According to PBEsol, the (110) surface of Zr4FeCu3 [P4/mmm] (11.3 Å film) has a density of states within about 0.2 eV of the Fermi level of 1.108 states/eV per atom, a spin polarisation near the Fermi level of 2.52 % and a largest spin moment on one atom of 0.545 μB.
At the LDA (VWN) level, tetragonal Nb₃Te₂ [I4/mmm, #139] shows a density of states within about 0.2 eV of the Fermi level of 0.507 states/eV per atom.
According to r2SCAN+rVV10, the (110) face of orthorhombic Co₃Zr₂Si₄ [Cmce, #64] (4.8 Å slab) has a density of states within about 0.2 eV of the Fermi level of 0.710 states/eV per atom.
At the BEEF-vdW level, the (112̄0) face of trigonal BiSnCuCo [P3m1, #156] (6.1 Å slab) shows a density of states within about 0.2 eV of the Fermi level of 0.851 states/eV per atom.